r2SCAN+rVV10 predicts that a surface Cu atom (bonded to 8 Cu, and to N of the adsorbate; 0.3 Å above the adsorbate-free surface's top heavy atom) beside intact adsorbed HfCp(NMe2)3 on bare Cu(100) (coverage 0.99 per nm²) has a shortest Cu–Cu bond of 2.51 Å, an upper end of the Cu–Cu bond-length range of 2.70 Å and a Cu–N(ads) bond length of 2.28 Å.